V_O near an interface of HfO2/SiO2/Si(001), 2.6 Å into the amorphous SiO2 from interface 3, the second interface of SiO2 with HfO2, at a site bonded to 1 Hf + 1 Si
functional: HSE
remark: one site in one model; a metastable level; this method missed its lab check
Fermi energy relative to the Si VBM at which charge states +2 and +1 are equally stable: 0.34 eV
Ec − E(+2/+1), Si: 0.79 eV
+2/+1 trap level above the valence band edge of amorphous HfO2: 3.56 eV
Ec − E(+2/+1), amorphous HfO2: 2.00 eV
+2/+1 trap level above the valence band edge of amorphous SiO2: 4.16 eV
Ec − E(+2/+1), amorphous SiO2: 3.31 eV

regular Si-Si bond with added 2 H near the interface of nitrided SiO2 on Si(001), 1.2 Å from interface 1 on the Si side
functional: HSE
remark: one site in one model; a metastable level; this method missed its lab check
Fermi energy relative to the Si VBM at which charge states +2 and +1 are equally stable: 0.59 eV

V_Si near the HfO2/Si(001) interface, 0.3 Å into the Si from interface 1, the upper (001) face of Si against HfO2, at a site bonded to 2 O + 2 Si
functional: TASK
remark: one site in one model; one charge is only metastable; includes a wider rearrangement of the stack; not converged with the cell's size; the same calculation in HSE06 missed its lab check
Fermi energy relative to the Si VBM at which charge states 0 and -1 are equally stable: 1.01 eV
Fermi energy relative to the Si VBM at which charge states -2 and -3 are equally stable: 1.33 eV

interstitial H near the Si4O5N2/Si(001) interface, 0.1 Å on the Si side of interface 1, coordinated by 1 N at charge +1 and by 1 Si at charge -1
functional: TASK
remark: one site in one model; the same calculation in HSE06 missed its lab check
Fermi energy relative to the Si VBM at which charge states +1 and -1 are equally stable: 0.66 eV

an N vacancy near the interface of Si3N4 on Si(001), 0.1 Å into the Si from interface 1
functional: HSE
remark: one site in one model; this method missed its lab check
Fermi energy relative to the Si VBM at which charge states +1 and 0 are equally stable: 0.36 eV
Fermi energy relative to the Si VBM at which charge states 0 and -1 are equally stable: 0.80 eV